Calculated properties

InGaZnO4 in a low-density amorphous state at 5.53 g/cm³, 9 non-hydroxyl O atoms (those within 4 Å of the defect) at interstitial H (charge -1; as a hydroxyl; nearest metals In at 2.5 Å, In at 2.7 Å, Zn at 2.7 Å, In at 2.7 Å and In at 2.9 Å) / r2SCAN (remark: not checked against measurements; a learned potential made the glass; metals trap two of the electrons, and in HSE06 such forms are almost never as stable as charge +1; includes a lasting rearrangement of the glass; without the cell's charged background, about 0.2 eV higher per unit of positive charge) / average defect-induced change in the initial-state O 1s binding energy of the same atoms: -0.35 eV